| crystal | symmetry | experiment | functional | formation energy per atom [eV atom⁻¹] |
|---|---|---|---|---|
| Cl₃H₂₀N₃Si₄ | P2 | - | r²SCAN | -0.37 |
| Heusler Cu₂InLu | Fm3̄m | - | r²SCAN | -0.35 |
| K3AuSn4 | Pmmn | - | r²SCAN | -0.39 |
| As₂Ge₃Pt₄Se₃ | R3 | - | r²SCAN | -0.60 |
| Pb₃Se₂Te | P3̄m1 | - | r2SCAN+rVV10 | -0.60 |
| O₄PTl₃ | P6₃ | - | r²SCAN | -1.68 |
| Na₂O₅Sn₂ | Cmcm | - | r²SCAN | -1.87 |
| PdPt2S6 | R-3m | - | r2SCAN+rVV10 | -0.37 |
| AgHg2AlSe4 | I-42m | - | r2SCAN+D4 | -0.48 |
| Ge₂Sb₂Te₅ | P3m1 | Ge2Sb2Te5 (layered tetradymite-like, P-3m1): formation enthalpy -96.16 kJ/mol (298 K, silver-saturated, extrapolated from 455-505 K, EMF of galvanic cells) | r2SCAN+D4 | -0.08 |
| NaYIr4 | F-43m | - | r²SCAN | -0.43 |
| LiN₂ | P6₃/mmc | - | r²SCAN | -0.28 |